Calculated properties

Y4PdTeSe2 in P2/m | r2SCAN+rVV10 | reflectance trough wavelength: 410 nm | dip reflectivity R_dip: 24 %
Sr3Cu4Sn4 in I-43m | r²SCAN | reflectance trough wavelength: 410 nm | dip reflectivity R_dip: 45 %